DFT results

Compound	Case	Functional	Remark	Result
clean Ru(0001)	reaction HexSH → C6H13S* + H* (by C-H scission; HexSH = hexanethiol), cell footprint 1.01 nm²	RPBE//r2SCAN+rVV10	r2SCAN+rVV10 missed its lab check on barriers; a lower path may exist	activation energy E$_{a}$ referenced to the adsorbed state 0.87 eV; TS energy relative to separated reactants 0.55 eV
bare monoclinic WO3(001)	etch step NF3(g) → 2 F (each on 1 W) + NF (on 1 O) (NF3 breaking its N-F bond), 1.08 nm² cell	HSE06-D3(BJ)//r2SCAN+rVV10	not checked against measurements	activation energy E$_{a}$, referenced to the adsorbed state 1.45 eV; TS energy relative to separated reactants 1.10 eV; reverse activation barrier, E$_{a}$,rev 2.54 eV; overall energy barrier (largest energy rise from any state to any later state) 1.45 eV
bare TiN(100) slab	reaction Ru(chd)(CO)3 → Ru(chd)(CO)2* + CO* (Ru(chd)(CO)3 = tricarbonyl(1,3-cyclohexadiene)ruthenium) at a full inhibitor layer of pyridine (bound by pyridine → C5H4N* + ½ H2; 4.5 per nm²), cell footprint 1.78 nm²	rev-vdW-DF2//r2SCAN+rVV10	not checked against measurements; a higher saddle may lie on the way; from a constrained structure, not a true saddle; its electronic state is in doubt	activation energy E$_{a}$ referenced to the adsorbed state 2.34 eV
amorphous HfO2 with 6.7 OH per nm²	reaction O-H* + Hf(OtBu)4 → O-Hf(OtBu)3* + tBuOH (Hf(OtBu)4 = tetrakis(tert-butoxo)hafnium) at a full inhibitor layer of butanethiol (bound by BuSH + OH* → C4H9S* + H2O; 3.3 per nm²), less one molecule per cell,, 1.19 nm² cell	optB88-vdW//r2SCAN+rVV10	not checked against measurements; an unconfirmed saddle; crowded by its periodic images; one patch of a glass that a learned potential made	activation energy E$_{a}$ referenced to the adsorbed state 0.42 eV